harmonic transition-state theory on optB88-vdW//rev-vdW-DF2 predicts that HCOOH(a) → HCOO(a) + H(a) on the Mo(110) surface with a preadsorbed fluorine density of 7.1 atoms/nm² (1.12 nm² cell) (remark: the same calculation in rev-vdW-DF2 missed its lab check on clean surfaces' barriers; the layer rearranges into a higher form than its reference, and a lower one may exist; any barrier to entering the layer is left out; further bonds break past the saddle) has a log10 of the probability of reaction per impinging gas molecule at 300 °C, provided the layer does not block it of 0.0.

harmonic transition-state theory on RPBE//rev-vdW-DF2 gives the reaction Ir(acac)3* → Ir(CH3C(O)CC(CH3)O)(acac)2* + H* on Ir(111) precovered with 5.0 O per nm² (1.61 nm² cell, acac: acetylacetonate) (remark: any barrier to entering the layer is left out; may be too fast, as any rise to the separated fragments isn't counted) a log10 of the probability of reaction per impinging gas molecule at 300 °C, provided the layer does not block it of -36.1.

harmonic transition-state theory on r²SCAN+rVV10//rev-vdW-DF2 gives the surface reaction N$_{2}$H$_{4}$(ads) → NH$_{2}$NH(ads) + H(ads) on Ru(0001) precovered with 1.9 ethylcyclopentadienyl groups per nm² (1.59 nm² cell) (remark: the same calculation in rev-vdW-DF2 missed its lab check on clean surfaces' barriers; any barrier to entering the layer is left out) a log10 of the probability of reaction per impinging gas molecule at 300 °C, provided the layer does not block it of 0.0.

harmonic transition-state theory on rev-vdW-DF2 predicts that the dissociation of adsorbed Al(CH$_{3}$)$_{2}$Cl into adsorbed Al(CH$_{3}$)Cl and CH$_{3}$ on Cu-precovered, Al-terminated θ-CuAl$_{2}$(001) (21.9 Cu/nm²) (1.46 nm² cell) (remark: this method missed its lab check on clean surfaces' barriers; the layer has a lower arrangement that the search missed; the barrier may be too high, as the path starts above the reactants' lowest state; the surface itself rearranges; counts from the reactant's rearranged layer; the top may be too high, as its layer is in a higher form than the reactant's; the layer is metastable; may be too fast, as any rise to the separated fragments isn't counted) has a log10 of the reaction probability per gas-surface collision at 300 °C of 0.0.

harmonic transition-state theory on rev-vdW-DF2 predicts that the reaction Rh(acac)(cod)* → Rh(cyclo[CH2CH2CHCHCH2CHCHCH])(acac)* + H* on Rh(111) precovered with 3.8 NH per nm² (1.57 nm² cell, acac: acetylacetonate, cod: 1,5-cyclooctadiene) (remark: this method missed its lab check on clean surfaces' barriers; any barrier to entering the layer is left out; may be too fast, as any rise to the separated fragments isn't counted) has a log10 of the probability of reaction per impinging gas molecule at 300 °C, provided the layer does not block it of 0.0.